Task: estimate the PBE result for N6 Nb3 Ta1 V2(10-10) surface (space group #189) (8.7 Å film).
Answer: work function φ 4.09 eV

Task: estimate the MACE-MPA-0+D3(BJ) (machine-learned potential) result for As1 Ca1 O6 Sb1 (space group #149).
Answer: G$_{VRH}$ 61.94 GPa, isotropic Young's modulus in the Voigt–Reuss–Hill (VRH) scheme 158.4 GPa, maximum zone-centre vibrational frequency of the computational cell 681.3 cm⁻¹, enthalpy of mixing ΔH$_{mix}$ from the P-31m end members CaSb$_2$O$_6$ and CaAs$_2$O$_6$ 15.30 meV atom⁻¹, Poisson's ratio (Hill) 0.279 and longitudinal sound speed in the polycrystalline material 6.436 km s⁻¹